vdW-DF-cx predicts that Zn<sub>8</sub>S<sub>5</sub>Se<sub>3</sub> in No. 156 has a harmonic average of the effective mass of holes over crystal directions of 0.378 m₀.